Q: What does HSE06 give for the complex formed by hafnium-site barium and an oxygen vacancy (Ba_{Hf}–V_{O}) in monoclinic HfO2 (#14) (charge +1, spin 1/2, on the O site with 3 Hf at a mean 2.08 Å, about C1 symmetry, nucleus: Hf with 7 O at 2.05 to 2.26 Å, 2.25 Å from the atom with the most spin) (remark: this charge is never the stable one; the isotropic part lacks core polarization)?
A: The ¹⁷⁷Hf HFC principal value A_ii (lowest in magnitude) is -10.9 MHz, the ¹⁷⁷Hf HFC principal value A_ii (second largest in magnitude) is -11.6 MHz and the ¹⁷⁷Hf A-tensor eigenvalue of largest magnitude is -12.2 MHz.